crystal	case	theory	remark	result
adsorbate-free β-Ga2O3(010)	C atom (in C4H10AlO; bonded to 3 H and C; 2.6 Å above the adsorbate-free surface's top heavy atom) of reacted AlMe2(OiPr) (split into C4H10AlO (on Ga and O) and CH3 (on Ga)), coverage 0.73 × 10¹⁴ cm⁻²	r2SCAN+rVV10	the surface is metastable, as it has a lower form; other products may be lower	shortest bond length C-H 1.09 Å; longest bond length C-H 1.10 Å; bond length C-C 1.51 Å
hydroxylated m-HfO2(-111) with 2.3 terminal and 2.3 bridging OH groups per nm²	band of the O-H stretch of OH bonded to Hf (one mode per cell) at the reacting site before the step O-H* + Ru(EtCp)(dmpd) → O-Ru(EtCp)* + Hdmpd (dmpd = 2,4-dimethylpentadienyl), 1.3 nm² per periodic cell	DFT-PBEsol	such values missed their lab check in r2SCAN+rVV10	harmonic wavenumber 3704 cm-1
gaseous RhCl(CO)2	10 Pa in 100 Pa of N2	r2SCAN-D4//PBE0-D3(BJ)	not checked against measurements	log10 of the equilibrium fraction of formula units that are monomers (100 °C) -9.9; log10 of the equilibrium fraction of formula units that are monomers (200 °C) -6.3; log10 of the equilibrium fraction of formula units that are monomers (300 °C) -3.9; log10 of the equilibrium fraction of formula units that are monomers (400 °C) -2.3
Ge at the Σ11 (332)[1-10] symmetric tilt grain boundary in bcc Mo	substituting for Mo 0.7 Å from the boundary plane, one solute atom per 0.93 nm²	DFT-r2SCAN	this method missed its lab check	segregation energy from a substitutional site in bulk Mo (negative if bound) -0.73 eV
N2 adsorbed on bare β-Si3N4(0001)	coverage 0.67 per nm², intact	r2SCAN+rVV10	not checked against measurements; the surface is metastable, as it has a lower form	adsorption energy (negative if bound) -0.62 eV
zincite (ZnO)	Rh_{Zn} defect, charge 0, spin 3/2, about C3v symmetry, nucleus: Zn with 4 O at 1.96 to 1.98 Å, 3.24 Å from the atom with the most spin, mean of 3 alike	r2SCAN on HSE06 geometries	-	quadrupole coupling eQVzz/h of ⁶⁷Zn 3.16 MHz; net spin on the atom (in its Voronoi cell) 0.003 electrons
O adsorbed on Ru(10-10)	O coverage 14.4 atoms/nm² (10 per cell), most weakly bound adatom at its most stable site, the rest staying adsorbed	rev-vdW-DF2	metastable, as a structure with a displaced host atom lies lower	height of O above the clean surface's top atoms 0.50 Å; distance from O to the nearest Ru 1.84 Å; distance from O to the nearest other O of the layer 2.36 Å; Bader charge of O -0.77 e
single CuInP2S6-type layer of CuYP2S6	fixed-lattice uniform reversal	DFT-PBEsol	not checked against measurements	switching barrier 107.92 meV per 10-atom cell